Simulation summary

Compound & System & Functional & Remark & Stable charge across the gap of GaN [e] \\
\hline
Mg on Ga's site near the interface of Al2O3 on GaN(0001) & 3.5 Å into the GaN from interface 1, the Ga face, (0001), of GaN against Al2O3 & DFT (r2SCAN) & one site in one model; shallow levels aren't counted & -1 \\
•N≡Ga3 dangling bond with the N replaced by S, near the interface of Si$_{3}$N$_{4}$ on polar-face GaN & 1.1 Å inside GaN from interface 2, Si$_{3}$N$_{4}$/GaN on the (000-1) N face & hybrid DFT (HSE06) & one site in one model; shallow levels aren't counted & 0.00 \\